| formula | space group | system | theory | remark | result | measured |
|---|---|---|---|---|---|---|
| Sr3InO | No. 221 | - | BEEF-vdW | - | N(E) within ~0.2 eV of EF 0.908 states/eV per atom; shear modulus (VRH average) 15.13 GPa; Young's modulus E in the Hill approximation 39.85 GPa; elastic stiffness coefficient c11 42.09 GPa; elastic stiffness coefficient c12 33.42 GPa; elastic stiffness coefficient c44 32.49 GPa | - |
| YCoAl2 | No. 63 | - | PBEsol+SOC | - | N(E) within ~0.2 eV of EF 0.779 states/eV per atom | - |
| V5Ni | No. 65 | pressurized to 1.5 GPa | N12 | - | N(E) within ~0.2 eV of EF 1.274 states/eV per atom | - |
| omega-Fe | - | - | r²SCAN+SOC | - | N(E) within ~0.2 eV of EF 0.676 states/eV per atom; maximum site-projected spin moment 2.897 Bohr magnetons; magnitude of the largest atomic orbital magnetic moment 0.052 Bohr magnetons | Fe (γ, Fm-3m): ordered moment = 0.7 μB (for Fe, neutron diffraction) |
| NiCuIn4 | No. 123 | pressurized to 1.5 GPa | DFT-HSE06 | - | N(E) within ~0.2 eV of EF 0.290 states/eV per atom | - |
| MnSe2 | No. 194 | - | optB88-vdW | not the ground state; doubtful | N(E) within ~0.2 eV of EF 0.875 states/eV per atom | - |
| Ta2Nb2VN5 | P-6m2 | - | DFT-HSE06 | - | N(E) within ~0.2 eV of EF 0.029 states/eV per atom | - |
| Ta2NbPd | P4/mmm | - | DFT-r2SCAN | - | N(E) within ~0.2 eV of EF 0.896 states/eV per atom; average Fermi velocity 3.852 10⁵ m/s | - |
| ZrRuFeSn | No. 216 | [110] axis strained uniaxially by +0.8% | DFT (LDA) | - | N(E) within ~0.2 eV of EF 0.172 states/eV per atom; average Fermi velocity 2.158 10⁵ m/s; strain energy per atom 0.787 meV/atom; σ_uniaxial (tensile > 0) 2.107 GPa | - |
| RuAl2 | No. 225 | - | DFT-HSE06 | - | N(E) within ~0.2 eV of EF 0.351 states/eV per atom; average Fermi velocity 9.255 10⁵ m/s | - |
| PdTe2 | P-3m1 | -2.25% uniaxial strain along [0001] | DFT-HSE06 | - | N(E) within ~0.2 eV of EF 0.392 states/eV per atom; average Fermi velocity 7.070 10⁵ m/s; strain energy per atom 2.224 meV/atom; σ_uniaxial (tensile > 0) -1.370 GPa | - |
| ordered Si0.5Ge0.25Sn0.25 | No. 160 | - | DFT-PBEsol | - | N(E) within ~0.2 eV of EF 0.082 states/eV per atom | - |
| Pt3Pb | No. 221 | lattice fixed to that of Pt3Al | DFT-HSE06 | - | N(E) within ~0.2 eV of EF 0.188 states/eV per atom; average Fermi velocity 4.469 10⁵ m/s | - |
| YAu2Ga3 | P6/mmm | - | optB88-vdW | - | N(E) within ~0.2 eV of EF 0.307 states/eV per atom | - |
| Mo2SnC | No. 187 | - | mBEEF | - | N(E) within ~0.2 eV of EF 0.718 states/eV per atom; average Fermi velocity 4.569 10⁵ m/s | - |
| ScS | P-6m2 | on the lattice of ScSe | MS-B86bl | - | N(E) within ~0.2 eV of EF 1.460 states/eV per atom; average Fermi velocity 2.110 10⁵ m/s | - |